Calculated properties

thermal ALD of Mo on Mo(321) from MoO2Br2, then Si2H6, doses: 10 Pa for 2 s then 100 Pa for 10 s, with 5 s purges / a mean-field microkinetic model on rev-vdW-DF2 (worse than guessing on published processes) (remark: this model missed its lab check; every site acts as a step edge in the model; some by-products' volatility is assumed; saturation is unsure, as dense layers rebuild the surface; no growth of Mo, with solid SiO2 favoured; that may be false, as this functional puts deposition too far uphill) / net Mo growth per cycle (100 °C) 0.00 atoms/nm² / net Mo growth per cycle (200 °C) 0.00 atoms/nm² / net Mo growth per cycle (300 °C) 0.00 atoms/nm² / net Mo growth per cycle (400 °C) 0.00 atoms/nm²